Computed values

Within r²SCAN+rVV10, a loss peak (mostly the Si-H stretch of SiH bonded to three Si) in the infrared difference spectrum (after less before, reacting groups only, field normal to the surface, 20 cm-1 line width) of the step Si-H* + HfCl4 → Si-HfCl3* + HCl on Si(111), with one H on each top Si atom (1.2 nm² cell) (remark: the product may have lower forms) is found to have a harmonic wavenumber of 2143 cm-1.
Within RPBE at r²SCAN's lattice, Si on Hf's site next to interstitial H in HfO2 (space group Pca21) (charge -1, C1 symmetry, local vibrational mode: the highest of 6, mainly a stretch of Si-H) is found to have a harmonic wavenumber of 2706 cm-1.
The band of the bend of OH bonded to two Al (the 3rd highest in wavenumber of 3 such; one mode per cell) at the reacting site before the step O-H* + SiMe2(NMe2)2 → O-SiMe2(NMe2)* + HNMe2 on hydroxylated α-Al₂O₃(0001) surface with 15.3 bridging OH groups per nm² (1.4 nm² cell) was studied in rev-vdW-DF2 (remark: such values missed their lab check in r2SCAN+rVV10; less sure, as it couples to atoms that were held), where its harmonic wavenumber equals 749 cm-1.
Within rev-vdW-DF2, the band of the Mo-N stretch of N bonded to Mo and Si (mixed with the twist of NH2 bonded to two Si; Si-N stretch of N bonded to Mo and Si; one mode per cell) at the reacting site before the step N-MoF5* + NH3 → N-MoF4(NH2)* + HF (earlier: MoF6 binds at N-H and loses F as HF; one surface proton had also moved) on β-Si₃N₄(0001) with NH₂ and NH coverages of 6.0 and 6.0 nm⁻² (1.5 nm² cell) (remark: such values missed their lab check in r2SCAN+rVV10) is found to have a harmonic wavenumber of 1068 cm-1.